We ran GGA-PBEsol on ZrNbCN (P4/mmm, #123) (ordering with P4/mmm symmetry, 33% of pairs unlike) (remark: doubtful: it includes the strain energy of another functional's geometry) and found that its relative energy vs. the P4mm ordering with 17% heteroatomic pairs is -10.05 meV per atom.